thermal ALD of Ni on Ni(111) from Ni(iPr-dad)2, then O3, then H2, doses: 10 Pa for 2 s then 100 Pa for 10 s then 100 Pa for 10 s, with 5 s purges, iPr-dad: 1,4-diisopropyl-1,4-diazabutadiene
functional: a mean-field microkinetic model on optB88-vdW//rev-vdW-DF2 (worse than guessing on published processes)
remark: this model missed its lab check; the model has no sink for the precursor's carbon, so any that stays limits growth; self-limited growth, with solid C favoured
net areal density of Ni atoms added per cycle at 200 °C: 0.34 atoms/nm²

NiSi thermal ALD with alternating NiCl2 and SiH2I2 pulses, NiCl2 first, on NiSi(111) with mixed Ni–Si termination, doses: 10 Pa for 2 s then 100 Pa for 10 s, with 5 s purges
functional: a mean-field microkinetic model on rev-vdW-DF2 (worse than guessing on published processes)
remark: this model missed its lab check; growth may be false or begin too cold, as the functionals may put it too far downhill; growth from the precursor alone may be false; some by-products' volatility is assumed; by-products leave only because the model's crowding weakens their binding; unlimited, CVD-like growth from an endless supply of gas, off the film's composition, with solid NiCl2 favoured
net areal density of Ni atoms added per cycle at 300 °C: 8.2 atoms/nm²
net areal density of Si atoms added per cycle at 300 °C: 0.079 atoms/nm²